Computed values

Compound, Symmetry, System, Theory, Remark, Result
Si–Ge bond cleavage in Si(SiH3)2(OH)-GeH3 (a cluster model of SiGe) by F⁻ in aqueous solution, -, "3 added explicit waters, c(etchant) = 1 mol/L, along the associative path", PBE0-D3(BJ)/SMD//B3LYP-D4, this method missed its lab check; a lower path may exist; ωB97M-V's barriers for Ge and SiGe are far above those from measured etch rates, "free energy of activation ΔG_act (25 °C, max. rise from reactants or any prior minimum) 53.6 kJ mol⁻¹; log10(k_Eyring/s⁻¹) per bond at 25 °C with 1 mol/L etchant 3.4"
rutile tin dioxide, "P42/mnm, #136", "N–N complex (N_O–N_O), charge +1, spin 1/2, about C1 symmetry, nucleus: O with 3 Sn at 2.06 Å, 3.73 Å from the atom with the most spin", r²SCAN on HSE06 geometries, this charge is never the stable one; in a test radical the isotropic part was over 25% off the all-electron value, ¹⁷O Fermi contact term -9.34 MHz; electron–nuclear dipolar coupling constant T for ¹⁷O (A∥ = A_iso + 2T) -3.29 MHz
reaction Mo(C6H6)2* → Mo(C6H6)* + C6H6* on Si-terminated tetragonal MoSi2(112) precovered with 15.7 Si per nm², -, cell cross-section 1.65 nm^2, harmonic transition-state theory on RPBE//rev-vdW-DF2, "the search may have missed a lower arrangement of the layer; the layer is metastable; the path may rise further; only an estimate, as no saddle converged; may be too fast, as any rise to the separated fragments isn't counted", decadic logarithm of the forward rate coefficient in s⁻¹ at 200 °C 3.6; decadic logarithm of the forward rate coefficient in s⁻¹ at 300 °C 5.0; decadic logarithm of the forward rate coefficient in s⁻¹ at 400 °C 6.0; log10 of the reaction probability per incident gas molecule at 300 °C -11.3
coherently strained 2 ML W overlayer on Ru(0001), -, -, RPBE, the added element's arrangement is assumed, WF 5.2 eV
Pd adatom on free-standing monolayer GaS, -, -, HSE06, a hybrid suits the metal reservoir poorly; not checked against measurements, "defect formation energy in the neutral charge state, with the Pd chemical potential set by fcc Pd 1.45 eV"
H-passivated AlN(0001), -, "reaction AlCH3(g) → AlCH3* (adsorption of a growth species), θ(H) = 3/4, in-plane cell area 1.00 nm²", ωB97M-V//r²SCAN+rVV10, not checked against measurements, energy of adsorption (negative when energetically favourable) -2.99 eV
A-type lanthanum oxide, -, "Al–Zr complex (Al_La–Zr_La), charge 0, spin 1/2, about Cs symmetry, nucleus: Al with 4 O at 1.78 to 1.84 Å, 1 Zr at 3.12 Å and 2 La at 3.23 Å, part of the defect, 3.12 Å from the atom with the most spin", HSE06, this charge is never the stable one, ²⁷Al CQ 10.1 MHz; asymmetry of the EFG tensor 0.17; spin density integrated over the atom's Voronoi cell 0.009 electrons; l = 0 projected spin population in the atom's PAW sphere 0.005 electrons; integrated p spin density inside the atomic PAW sphere 0.001 electrons; d-orbital spin population in the atom's PAW sphere 0.002 electrons
zinc blende aluminum arsenide, "F-43m, #216", "Te–vacancy complex (Te_As–V_Al), in the q = -2 charge state", r²SCAN, -, q_Bader(As) averaged over 3 atoms 2.8 Å from the defect center -1.81 e; q_Bader(Al) averaged over 3 atoms 3.2 Å from the defect center 1.97 e; q_Bader(Al) averaged over 6 atoms 4.1 Å from the defect center 1.97 e; q_Bader(Al) averaged over 3 atoms 4.9 Å from the defect center 1.97 e
reaction Ti(CH3)2Cp2* → Ti(cyclo[CCHCHCHCH])(CH3)2(Cp)* + H* on Si-terminated C54-TiSi2(111) precovered with 8.8 Cl per nm², -, cell cross-section 1.82 nm^2, r²SCAN+rVV10//rev-vdW-DF2, "the same calculation in rev-vdW-DF2 missed its lab check on clean surfaces' barriers; the barrier may be far too high, as the path may not begin at the reactant's lowest pose; the surface itself rearranges; counts from the reactant's rearranged layer; the top may be too high, as its layer is in a higher form than the reactant's; may include a further rebuilding of the surface", ETS − E(gas-phase reactant) 2.22 eV
amorphous Ga-Zn-O with Ga:Zn = 1:1, -, "Zn atom (bonded to 4 O; 2.53 Å from the defect) (the higher in coupling of 2 such) at an O vacancy holding two H (charge +2; as one H on metal and a hydroxyl; the missing O was bonded to 1 Ga and 2 Zn; nearest metals Ga at 1.7 Å, Zn at 2.1 Å, Zn at 2.1 Å, Zn at 2.9 Å and Zn at 3.8 Å)", HSE06 on r²SCAN geometries, such values missed their lab check; a learned potential made the glass, ⁶⁷Zn quadrupolar coupling constant C_Q -21.9 MHz
vanadium aluminum carbide (V2AlC), "P63/mmc, #194", K incorporated on the Al sublattice (K_Al), optB86b-vdW on r²SCAN geometries, not checked against measurements, "defect formation energy of dissolved K, chemical potentials fixed by bulk K and bulk Al 5.62 eV"
baddeleyite-type hafnium oxide, -, "Lu–Sn complex (Lu_Hf–Sn_Hf), charge 0, spin 1/2, about C1 symmetry, nucleus: O with 3 Hf at 2.05 to 2.13 Å, 2.76 Å from the atom with the most spin", DD-PBE0 on HSE06 geometries, -, ¹⁷O Fermi contact term -2.70 MHz; electron–nuclear dipolar coupling constant T for ¹⁷O (A∥ = A_iso + 2T) -3.86 MHz; spin density integrated over the atom's Voronoi cell 0.021 electrons